Computed values

## BaPt4Si4, (100) film, about 13 Å thick (on the ordered crystal's own axes), with Ir for the outermost Pt
LDA results
calculated VBM–CBM gap: 0.00 eV

## rhombohedral Mo2V3Co in R-3m, no. 166
WC results
cell volume per atom: 13.3 Å3/atom

## hexagonal Y5Si3 in P63/mcm, no. 193
r2SCAN+SOC results
D(E) averaged from about 0.4 eV below to about 0.4 eV above EF: 0.560 states/eV per atom

## tetragonal Sn3PbF12 in P4/mmm, no. 123
HSE results
cell volume per atom: 21.8 Å3/atom

## cubic NaCaTlSn in F-43m, no. 216
HSE results
calculated VBM–CBM gap: 0.36 eV

## trigonal MgI2 (magnesium iodide) in P3m1, no. 156, substitutional Se impurity at the I site (Se_I) (site 3 of 6), 1/24 substitution
r2SCAN+D3(BJ) results
energy of substitution: 1.91 eV

## hexagonal Y3Au5 in P-62m, no. 189
OFR2 results
cell volume per atom: 21.5 Å3/atom

## L10 CoNi in P4/mmm, no. 123
SevenNet-l3i5 (machine-learned potential) results
enthalpy of formation: -0.02 eV/atom